Calculated properties

Calculations on NbTaCN (Pm) (under uniaxial strain of -1.5% in the [100] direction) with LAK yield an average DOS within approximately ±0.2 eV of the Fermi level of 0.527 states/eV per atom.
Calculations on Fe4C (Pm-3m) (in the unit cell of V4C) with LAK yield an average DOS within approximately ±0.2 eV of the Fermi level of 0.649 states/eV per atom, a spin polarization P close to the Fermi level of -72.65 % and a largest atomic spin magnetic moment of 3.214 Bohr magnetons.